DFT results

Formula & Symmetry & Functional & E$_{f}$ [eV atom⁻¹] & observed \\
\hline
protactinium iridium boride PaIr$_{3}$B$_{2}$ & No. 191 & DFT-r2SCAN & -0.72 & - \\
manganese oxide MnO & No. 31 & r2SCAN+U & -1.95 & MnO (manganosite, Fm-3m): formation enthalpy = -92 kcal/mol (298 K) \\